crystal, symmetry, functional, V/N [A^3/atom]
InGa5P4As2, Cm, GGA-PBEsol, 22